With PBEsol+DMFT, we obtain for the Pb$_{Sn}$ defect in LiPdScSn (F$\bar{4}$3m, no. 216) (1/8 substitution) a maximum dynamically screened moment of a d shell in the paramagnetic state of 0.013 Bohr magnetons and a highest instantaneous on-site magnetic moment of the d electrons of 0.726 Bohr magnetons.

Calculations on GeTi$_3$ (Cmcm, no. 63) with PBEsol+DMFT yield a maximum dynamically screened moment of a d shell in the paramagnetic state of 0.237 Bohr magnetons, a highest instantaneous on-site magnetic moment of the d electrons of 1.669 Bohr magnetons and a quasiparticle mass enhancement of 1.229.

Calculations on the (10-11) surface of TiCo6Si6 (P6/mmm) (3.6 Å film) with PBEsol+DMFT yield a maximum dynamically screened moment of a d shell in the paramagnetic state of 0.549 Bohr magnetons, a highest instantaneous on-site magnetic moment of the d electrons of 1.637 Bohr magnetons and a quasiparticle mass enhancement of 1.673.

With PBEsol+DMFT, we obtain for the Pt$_{Cu}$ defect in CuNiTiW (P4mm, no. 99) (1/8 substitution) a maximum dynamically screened moment of a d shell in the paramagnetic state of 0.298 Bohr magnetons and a highest instantaneous on-site magnetic moment of the d electrons of 1.667 Bohr magnetons.

With PBEsol+DMFT, we obtain for CsCl-type ruthenium aluminide a maximum dynamically screened moment of a d shell in the paramagnetic state of 0.132 Bohr magnetons, a highest instantaneous on-site magnetic moment of the d electrons of 1.411 Bohr magnetons and a quasiparticle mass enhancement of 1.209.

With PBEsol+DMFT, we obtain for the C$_{N}$ defect (site 6 of 7) in Cr$_3$Hf$_2$N$_7$Ti$_2$ (R3m, no. 160) (x_C = 4.76%) a maximum dynamically screened moment of a d shell in the paramagnetic state of 2.183 Bohr magnetons and a highest instantaneous on-site magnetic moment of the d electrons of 2.616 Bohr magnetons.

Calculations on the Ga$_{Si}$ defect in Co$_3$Si (P6$_3$/mmc, no. 194) (1/6 substitution) with PBEsol+DMFT yield a maximum dynamically screened moment of a d shell in the paramagnetic state of 0.408 Bohr magnetons and a highest instantaneous on-site magnetic moment of the d electrons of 1.475 Bohr magnetons.

With PBEsol+DMFT, we obtain for a substitutional vanadium impurity at the W site in C$_5$Cr$_2$Hf$_2$W (R$\bar{3}$m, no. 166) (1/4 substitution) a maximum dynamically screened moment of a d shell in the paramagnetic state of 1.399 Bohr magnetons and a highest instantaneous on-site magnetic moment of the d electrons of 2.303 Bohr magnetons.

Calculations on the Zr$_{W}$ defect in GeV$_6$W (Pm$\bar{3}$, no. 200) (1/4 substitution) with PBEsol+DMFT yield a maximum dynamically screened moment of a d shell in the paramagnetic state of 0.218 Bohr magnetons and a highest instantaneous on-site magnetic moment of the d electrons of 1.891 Bohr magnetons.

With PBEsol+DMFT, we obtain for a (11$\bar{2}$0)-oriented surface of BaCuO$_6$Te (P312, no. 149) (5.1 Å thick film) a maximum dynamically screened moment of a d shell in the paramagnetic state of 0.041 Bohr magnetons, a highest instantaneous on-site magnetic moment of the d electrons of 0.816 Bohr magnetons and a quasiparticle mass enhancement of 1.012.

With PBEsol+DMFT, we obtain for the neutral Va$_{Gd}$ defect (6-fold site) in Co$_3$Ga$_2$Gd (P6/mmm, no. 191) (simulation box of 36 atoms) a maximum dynamically screened moment of a d shell in the paramagnetic state of 0.553 Bohr magnetons and a highest instantaneous on-site magnetic moment of the d electrons of 1.511 Bohr magnetons.

Calculations on the Pb$_{Ga}$ defect in F$_8$Ga$_2$Ti (C2/m, no. 12) (1/6 substitution) with PBEsol+DMFT yield a maximum dynamically screened moment of a d shell in the paramagnetic state of 0.981 Bohr magnetons and a highest instantaneous on-site magnetic moment of the d electrons of 1.289 Bohr magnetons.

Calculations on the neutral Va$_{Ti}$ defect in C$_4$CrMoTi$_2$ (P$\bar{1}$, no. 2) (simulation box of 32 atoms) with PBEsol+DMFT yield a maximum dynamically screened moment of a d shell in the paramagnetic state of 0.804 Bohr magnetons and a highest instantaneous on-site magnetic moment of the d electrons of 2.055 Bohr magnetons.

With PBEsol+DMFT, we obtain for Ta2CrC3 (P-3m1) a maximum dynamically screened moment of a d shell in the paramagnetic state of 1.559 Bohr magnetons and a highest instantaneous on-site magnetic moment of the d electrons of 2.365 Bohr magnetons.

Calculations on Mo substituting for Si (site 1 of 3) in 6H-SiC (P63mc) (16.7% Mo) with PBEsol+DMFT yield a maximum dynamically screened moment of a d shell in the paramagnetic state of 0.123 Bohr magnetons and a highest instantaneous on-site magnetic moment of the d electrons of 1.742 Bohr magnetons.

With PBEsol+DMFT, we obtain for the Co$_{Fe}$ defect in FeZr$_3$ (P4/mmm, no. 123) (1/8 substitution) a maximum dynamically screened moment of a d shell in the paramagnetic state of 0.631 Bohr magnetons and a highest instantaneous on-site magnetic moment of the d electrons of 1.782 Bohr magnetons.

With PBEsol+DMFT, we obtain for a (110)-oriented surface of AlCoTiV (F$\bar{4}$3m, no. 216) (4.2 Å thick film) a maximum dynamically screened moment of a d shell in the paramagnetic state of 2.841 Bohr magnetons and a highest instantaneous on-site magnetic moment of the d electrons of 3.160 Bohr magnetons.

With PBEsol+DMFT, we obtain for the Ga$_{S}$ defect (site 2 of 3) in pentavanadium octasulfide (C2/m, no. 12) (1/16 substitution) a maximum dynamically screened moment of a d shell in the paramagnetic state of 2.471 Bohr magnetons and a highest instantaneous on-site magnetic moment of the d electrons of 2.772 Bohr magnetons.

With PBEsol+DMFT, we obtain for Co$_2$Fe$_5$Ni (I4/mmm, no. 139) a maximum dynamically screened moment of a d shell in the paramagnetic state of 2.230 Bohr magnetons and a highest instantaneous on-site magnetic moment of the d electrons of 2.569 Bohr magnetons.

Calculations on a (110)-oriented surface of Cr$_4$W (I4/m, no. 87) (4.6 Å thick film) with PBEsol+DMFT yield a maximum dynamically screened moment of a d shell in the paramagnetic state of 0.714 Bohr magnetons, a highest instantaneous on-site magnetic moment of the d electrons of 2.213 Bohr magnetons and a quasiparticle mass enhancement of 1.503.

Calculations on Nb8B3C (C2/m) with PBEsol+DMFT yield a maximum dynamically screened moment of a d shell in the paramagnetic state of 0.093 Bohr magnetons, a highest instantaneous on-site magnetic moment of the d electrons of 1.708 Bohr magnetons and a quasiparticle mass enhancement of 1.096.

With PBEsol+DMFT, we obtain for a (001)-oriented surface of marcasite-type nickel diselenide (Pnnm, no. 58) (3.6 Å thick film) a maximum dynamically screened moment of a d shell in the paramagnetic state of 0.090 Bohr magnetons, a highest instantaneous on-site magnetic moment of the d electrons of 1.036 Bohr magnetons and a quasiparticle mass enhancement of 1.256.

Calculations on the Cr$_{Mn}$ defect in Heusler Co$_2$GaMn (Fm$\bar{3}$m, no. 225) (1/8 substitution) with PBEsol+DMFT yield a maximum dynamically screened moment of a d shell in the paramagnetic state of 3.261 Bohr magnetons and a highest instantaneous on-site magnetic moment of the d electrons of 3.478 Bohr magnetons.

Calculations on CoSi$_2$WZr (I$\bar{4}$m2, no. 119) with PBEsol+DMFT yield a maximum dynamically screened moment of a d shell in the paramagnetic state of 0.561 Bohr magnetons, a highest instantaneous on-site magnetic moment of the d electrons of 1.501 Bohr magnetons and a quasiparticle mass enhancement of 1.479.